Simulation summary

With BEEF-vdW, we obtain for the (100) surface of orthorhombic HfIrGe (space group Pnma) (film thickness 9.7 Å) (remark: doubtful: it includes the strain energy of another functional's geometry) a surface formation energy of 2.03 J/m².

With GGA-PBEsol, we obtain for the (110) surface of Sr2PdAg (space group P4/mmm) (10.6 Å film) a surface formation energy of 0.57 J/m².

With BEEF-vdW, we obtain for the (10-10) surface of hexagonal ZrAuIn (space group P-62m) (film thickness 12.4 Å) (remark: doubtful: it includes the strain energy of another functional's geometry) a surface formation energy of 1.32 J/m².

Calculations on the (101) surface of tetragonal Sc2TiZn3 (space group P4/mmm) (film thickness 12.3 Å) with GGA-PBEsol yield a surface formation energy of 1.83 J/m².

With r2SCAN+SOC, we obtain for the (010) surface of monoclinic YHf5N6 (space group C2/m) (film thickness 14.5 Å) (remark: doubtful: it includes the strain energy of another functional's geometry) a surface formation energy of 3.16 J/m².

With GGA-PBEsol, we obtain for the (110) surface of orthorhombic La2Ni3 (space group Cmce) (film thickness 6.6 Å) a surface formation energy of 1.25 J/m².

With LDA, we obtain for the (110) surface of cubic Co2GaGe (space group Fm-3m) (film thickness 8.1 Å) (remark: doubtful: it includes the strain energy of another functional's geometry) a surface formation energy of 1.29 J/m².

Calculations on the (001) surface of YNi4P2 (space group P42/mnm) (3.6 Å film) with GGA-PBEsol yield a surface formation energy of 1.98 J/m².

Calculations on the (11-20) surface of hexagonal TiAuAl (space group P-6m2) (film thickness 10.9 Å) with LDA (remark: doubtful: it includes the strain energy of another functional's geometry) yield a surface formation energy of 1.96 J/m².

Calculations on the (100) surface of BaCaCdAs2 (space group Cmc21) (8.8 Å film) with r²SCAN yield a surface formation energy of 0.85 J/m².

Calculations on the (110) surface of Ta3NbMo2 (space group P4/mmm) (9.1 Å film) with r²SCAN yield a surface formation energy of 2.67 J/m².

Calculations on the (100) surface of tetragonal ScZrS (space group P4/nmm) (film thickness 7.2 Å) with r²SCAN yield a surface formation energy of 1.47 J/m².